First-principles data

Task: estimate the WC result for Hg₄PbS₃Te₂ in I4/mmm.
Answer: DOS near EF (about ±0.2 eV) 0.351 states/eV per atom